Calculated properties

Within r2SCAN+rVV10, trichloro(cyclopentadienyl)hafnium adsorbed on a full inhibitor layer of aniline (bound by aniline → C6H6N* + ½ H2; 2.0 per nm²) on W (110), bare (1.48 nm² of surface per supercell) (remark: the adsorbed precursor has a lower state, perhaps behind a barrier) is found to have a d(Cl_ads–W_surf), shortest of 2.51 angstrom, a d(Hf_ads–W_surf), shortest of 2.95 angstrom, a vertical distance of the precursor's Hf above the undisturbed layer's highest heavy atom of 0.1 angstrom and a sum of the Bader net atomic charges over the adsorbed molecule of -0.70 e.